the gas-phase reaction BH2(OEt) → BH3 + MeCHO was studied in CCSD(T)//PBE0-D3(BJ) (remark: not checked against measurements; the saddle lies below the separated products), where its ΔH^‡(298 K), single step equals 209.3 kJ mol⁻¹.